r2SCAN on HSE06 geometries gives the complex formed by a fluorine-for-oxygen substitution and the silicon vacancy in quartz (SiO₂) (P3₂21) (charge -2, spin 1/2, about C1 symmetry, nucleus: O with 2 Si at 1.61 to 1.81 Å, part of the defect, 3.88 Å from the atom with the most spin) (remark: HSE06, which gave the structure, may spread the hole too far) a quadrupolar coupling constant χ of oxygen-17 of -4.00 MHz and a net unpaired spin inside the atomic Voronoi polyhedron of 0.000 electrons.